Simulation summary

Nb4GaC2S (P-6m2) by r2SCAN meta-GGA => width of hyperbolic range 0.14 eV, mean interband ε2 from 800 to 2500 nm 50
Sn3SbSe2 (Pnma), 119Sn Mössbauer parameters by r²SCAN+rVV10 => mean isomer shift against CaSnO3 or SnO2 3.19 mm/s
Mg2FePt9 (P4/mmm) by r2SCAN meta-GGA (remark: metallic, and in good metals electrons carry most of the heat) => bulk over shear modulus 2.43, longitudinal sound speed 4.43 km/s, transverse sound speed 2.28 km/s, mean sound speed 2.56 km/s, Debye temperature 309 K, minimum lattice thermal conductivity 0.82 W/(m K)
Ba2AlUS6 (Fm-3m) by r2SCAN meta-GGA => sizes of spin moments (with spin-orbit coupling, U) 1.04 μB
TaSbO4 (Cmc21) by r2SCAN meta-GGA => formation energy -2.37 eV per atom
barium metasilicate (BaSiO3) (P-1) by r2SCAN meta-GGA => elastic constant (C45) 3.6 GPa, elastic constant (C46) -3.6 GPa, elastic constant (C56) -3.3 GPa
LaPtZnGe2 (P4/nmm) by r2SCAN meta-GGA => permittivity at 633 nm (ε1) 4.1, permittivity at 633 nm (ε2) 19
LaNi2GeN (Cmcm) by r2SCAN meta-GGA => electrons per atom (filled shells, La 5d) 1.9, band centre from the Fermi level (filled shells, La 5d) -2.85 eV, electrons per atom (filled shells, La 4f) 0.2, band centre from the Fermi level (filled shells, La 4f) -1.91 eV, electrons per atom (filled shells, Ni 3d) 8.8, band centre from the Fermi level (filled shells, Ni 3d) -2.00 eV
Y5MgAu6 (Immm) by r2SCAN meta-GGA => mean Bader basin volume (Y) 15.2 Å³, mean Bader basin volume (Mg) 7.3 Å³, mean Bader basin volume (Au) 30.7 Å³
molybdic oxide (MoO3) (P6_3) by r2SCAN meta-GGA => elastic constant (C11) 146 GPa, elastic constant (C12) 39.7 GPa, elastic constant (C13) 34.9 GPa, elastic constant (C33) 198 GPa, elastic constant (C44) 43.7 GPa
Y3Sc5S8 (R-3m) by r2SCAN meta-GGA => width of hyperbolic range 0.00 eV, mean interband ε2 from 800 to 2500 nm 3.4
sodium barium orthovanadate (NaBaVO4) (Cmcm) by HSE06 hybrid DFT => calculated band gap 4.98 eV